- Ag$_3$AsSe$_3$(11$\bar{2}$0) slab (R3c): r2SCAN meta-GGA surface energy 0.28 J/m2
- MnP-type platinum silicide(1 1 1) slab: r2SCAN meta-GGA surface energy 1.36 J/m2
- Te$_3$ThTl$_2$(1 0 $\bar{1}$) slab (C2/m): r²SCAN+rVV10 surface energy 0.40 J/m2
- HfMnFe4 (F-43m), (110) surface: r2SCAN meta-GGA surface energy 2.31 J/m2
- Al$_3$NZr$_5$(0001) slab (P6$_3$/mcm): r2SCAN meta-GGA surface energy 1.90 J/m2
- Bi$_2$Ca$_3$O(1 1 0) slab (Cmcm): r²SCAN+rVV10 surface energy 0.69 J/m2
- Br$_3$MgRb(30$\bar{3}$1) slab (P6$_3$/mmc): r²SCAN+rVV10 surface energy 0.23 J/m2
- hexagonal gadolinium indate(11$\bar{2}$0) slab: r2SCAN meta-GGA surface energy 0.98 J/m2
- C15 CaAl2 (Fd-3m), (211) surface: r2SCAN meta-GGA surface energy 1.03 J/m2
- Be$_2$GeP$_4$Sn(0 0 1) slab (I$\bar{4}$): r2SCAN meta-GGA (remark: may be polar) surface energy 1.15 J/m2
- Au2ZrAl (Pmmn), (021) surface: r2SCAN meta-GGA surface energy 1.26 J/m2
- BaO$_6$Ru$_2$(11$\bar{2}$2) slab (P$\bar{3}$1m): r2SCAN meta-GGA surface energy 0.76 J/m2
- ThNb2C2 (C2/c), (100) surface: r2SCAN meta-GGA surface energy 1.53 J/m2
- rhenium dinitride (ReN$_2$) (P2$_1$/c), (1 1 0) surface plane: r2SCAN meta-GGA surface energy 2.09 J/m2
- Zr2IrAl3 (R-3m), (01-12) surface: r2SCAN meta-GGA surface energy 2.07 J/m2
- Ag$_2$Ge$_2$Sr(1 0 3) slab (I4/mmm): r2SCAN meta-GGA surface energy 0.83 J/m2